Hf3Zr3Os2 (P4/mmm)
functional: r²SCAN
volume per atom: 20.0 Å^3/atom

ZrReSi (P-62m)
functional: r²SCAN
volume per atom: 16.0 Å^3/atom

LaNiC2 (Amm2)
functional: r²SCAN
volume per atom: 13.9 Å^3/atom

V2W2Ru (I4/mmm)
functional: r²SCAN
volume per atom: 14.3 Å^3/atom